First-principles data

Cu₂B₂Se₃S [#5]
functional: GW (G₀W₀@r2SCAN)
Z factor at the valence band edge: 0.75
quasiparticle residue at the bottom of the conduction band: 0.79